Q: What does PBEsol+D3(BJ) give for the (100) facet of argutite (GeO₂) (11.2 Å slab) (remark: doubtful: it includes the strain energy of another functional's geometry)?
A: The surface formation energy is 1.4 J/m^2.

Q: What does PBE give for the (11-20) surface of Ge5Si (P3m1) (8.1 Å film, hydrogen-capped)?
A: The electron affinity (EA) is 3.5 eV.

Q: What does PBE give for the (110) surface of Li3Sb (Fm-3m) (9.3 Å film)?
A: The average nearest-neighbour interatomic distance is 2.718 Å, the separation of the film's two opposite outermost atomic planes is 7.183 Å and the minimum atomic pair distance r_min is 2.691 Å.

Q: What does MEAM (force field) give for MgAl4 (C2/m)?
A: The K0 is 66 GPa.

Q: What does PW91 give for the (0001) facet of hcp Co (6.0 Å slab)?
A: The magnetization M is 1.6 μB per atom.

Task: estimate the PBEsol result for BaSrZrTiO₆ (Pmm2) (remark: doubtful: the cell and its end members may not have kept one structure).
Answer: formation energy referenced to the Pmm2 phases of BaSrTi₂O₆ and BaSrZr₂O₆ 13.28 meV/atom

Q: What does PBEsol give for a neutral v_Si center (site 3 of 4) in CGeSi₁₄ (P4̄m2) (supercell size: 32 atoms, reference: pure elements)?
A: The E_form is 2.8 eV.

Q: What does SevenNet-l3i5 (machine-learned potential) give for the (112̄0) facet of HfZrCN (P3m1) (6.4 Å slab)?
A: The surface formation energy is 2.2 J/m^2.

Q: What does PBE give for a Fe_W center in TaW (Cmmm) (12.5% Fe doping)?
A: The density of states within about 0.4 eV of the Fermi energy is 0.652 states/eV per atom.

Q: What does HSE06@PBE give for a sheet of GaSe (P-6m2) (3 layers)?
A: The electron affinity (EA) is 3.7 eV.
Experiment gives GaSe (phase not stated) an electron affinity of 3.35 eV.

Q: What does PBEsol give for Au₂SiPSb (Amm2)?
A: The density of states within about 0.4 eV of the Fermi energy is 0.389 states/eV per atom.

Task: estimate the r2SCAN result for CsKAgSbCl₆ (F4̄3m).
Answer: direction-averaged hole mass mh (harmonic mean) 0.420 m_0